Compound, Space group, Theory, Result
CsLaBe4N4, #127, r²SCAN+rVV10, calculated density 4.41 g/cc; E_hull (compound itself excluded from the hull) 23 meV per atom; E_coh per atom 5.15 eV per atom
Zr3N3Br2Cl, #12, r²SCAN+rVV10, calculated density 5.14 g/cc; E_hull (compound itself excluded from the hull) -1 meV per atom; E_coh per atom 6.09 eV per atom
Ba3La2Gd2O9, #146, DFT-r2SCAN, calculated density 6.38 g/cc; E_hull (compound itself excluded from the hull) 30 meV per atom; E_coh per atom 6.31 eV per atom
Heusler Ni2ZrGa, -, DFT-PBE, calculated density 8.07 g/cc; E_hull (compound itself excluded from the hull) 17 meV per atom; E_coh per atom 5.12 eV per atom; DOS at the Fermi level 0.85 per eV per atom
LiAcTe2, #225, r²SCAN+rVV10, calculated density 6.60 g/cc; E_hull (compound itself excluded from the hull) 205 meV per atom; E_coh per atom 4.05 eV per atom
Si2As2S, #9, r²SCAN+rVV10, calculated density 3.64 g/cc; E_hull (compound itself excluded from the hull) 47 meV per atom; E_coh per atom 4.02 eV per atom
Pd2Ga, #62, DFT-r2SCAN, calculated density 10.70 g/cc; E_hull (compound itself excluded from the hull) -35 meV per atom; E_coh per atom 4.32 eV per atom; DOS at the Fermi level 0.40 per eV per atom
Cs3GdO3, C2/m, DFT-r2SCAN, calculated density 5.23 g/cc; E_hull (compound itself excluded from the hull) 35 meV per atom; E_coh per atom 4.14 eV per atom